BaCdH4 (space group Cmc21) was studied in DFT (r2SCAN), where its net spin moment equals 0.00 μ_B/atom.
Within DFT (r2SCAN), Zr$_{4}$Rb$_{2}$O$_{9}$ (space group R$\bar{3}$m, No. 166) is found to have a net spin moment of 0.00 μ_B/atom.
Within DFT (r2SCAN), Bi2MoO6 (space group Cmce) is found to have a net spin moment of 0.00 μ_B/atom.
Within r2SCAN+U, CsTlFe2O4 (space group R-3) is found to have a net spin moment of 0.00 μ_B/atom.
Within r2SCAN+U, K2Ba2V3F12 (space group P-3) is found to have a net spin moment of 0.00 μ_B/atom.
Ca$_{9}$Ge (space group P$\bar{3}$1m, No. 162) was studied in DFT (r2SCAN), where its net spin moment equals 0.21 μ_B/atom.
CoF$_{3}$ (space group Ibam, No. 72) was studied in r2SCANh, where its net spin moment equals 0.00 μ_B/atom.
PdFe$_{6}$LiN$_{2}$ (space group P4$_{2}$/mmc, No. 131) was studied in DFT (r2SCAN), where its net spin moment equals 1.69 μ_B/atom.
Zn$_{2}$Na$_{2}$AsP (space group P4mm, No. 99) was studied in r2SCANh, where its net spin moment equals 0.00 μ_B/atom.
Within DFT (PBE), SnCs$_{6}$I$_{2}$ (space group Fm$\bar{3}$m, No. 225) is found to have a net spin moment of 0.00 μ_B/atom.
CaSb$_{2}$Br$_{2}$ (space group R$\bar{3}$m, No. 166) was studied in r2SCAN+rVV10, where its net spin moment equals 0.00 μ_B/atom.
CrIn$_{2}$CoO$_{6}$ (space group P2$_{1}$/c, No. 14) was studied in r2SCAN+U, where its net spin moment equals 0.30 μ_B/atom.
Within DFT (r2SCAN), Ca2SbF4 (space group R-3m) is found to have a net spin moment of 0.00 μ_B/atom.
VLi$_{2}$NaO$_{4}$ (space group I$\bar{4}$2m, No. 121) was studied in r2SCAN+D3, where its net spin moment equals 0.00 μ_B/atom.
Within r2SCAN+U, V$_{2}$LiOF$_{7}$ (space group Imm2, No. 44) (remark: the magnetic order is undecided) is found to have a net spin moment of 0.18 μ_B/atom.
WMoSe4 (space group Pmma) was studied in r2SCAN+rVV10, where its net spin moment equals 0.00 μ_B/atom.
Within DFT (r2SCAN), Mg2TiO4 (space group Pnma) is found to have a net spin moment of 0.00 μ_B/atom.
Within DFT (r2SCAN), CoFe$_{3}$ScLu (space group P6$_{3}$mc, No. 186) is found to have a net spin moment of 1.17 μ_B/atom.
Within DFT (r2SCAN), FeCoSeS$_{3}$ (space group Pm, No. 6) is found to have a net spin moment of 0.17 μ_B/atom.
TlLiO$_{2}$ (space group Pna2$_{1}$, No. 33) was studied in DFT (PBE), where its net spin moment equals 0.00 μ_B/atom.
FeRbF$_{4}$ (space group I$\bar{4}$2m, No. 121) was studied in r2SCAN+U (remark: the magnetic order is undecided), where its net spin moment equals 0.83 μ_B/atom.
Within optB86b-vdW, P (space group P63/mmc) is found to have a net spin moment of 0.00 μ_B/atom.
HgAgAsSe$_{3}$ (space group Cc, No. 9) was studied in r2SCAN+rVV10, where its net spin moment equals 0.00 μ_B/atom.
Within DFT (r2SCAN), SnPbF$_{6}$ (space group R$\bar{3}$, No. 148) is found to have a net spin moment of 0.00 μ_B/atom.
Within DFT (r2SCAN), AcMnGe (space group I41md) is found to have a net spin moment of 0.00 μ_B/atom.
Cd$_{2}$CsPCl$_{2}$ (space group P$\bar{4}$m2, No. 115) was studied in DFT (r2SCAN), where its net spin moment equals 0.00 μ_B/atom.
NaGdTi2O6 (space group Pmn21) was studied in r2SCAN+U (remark: the magnetic order is undecided), where its net spin moment equals 0.70 μ_B/atom.
Within DFT (r2SCAN), TcCoDy$_{2}$O$_{6}$ (space group P2$_{1}$/c, No. 14) (remark: 4f moments left out) is found to have a net spin moment of 0.00 μ_B/atom.
CrScO$_{3}$ (space group R3c, No. 161) was studied in DFT (PBE), where its net spin moment equals 0.00 μ_B/atom.
CuOCN (space group R3m, No. 160) was studied in r2SCAN+rVV10, where its net spin moment equals 0.00 μ_B/atom.
KN$_{3}$H$_{2}$ (space group Cmme, No. 67) was studied in DFT (r2SCAN), where its net spin moment equals 0.00 μ_B/atom.
Within DFT (r2SCAN), RbFe2O2(PO4) (space group I-42d) is found to have a net spin moment of 0.00 μ_B/atom.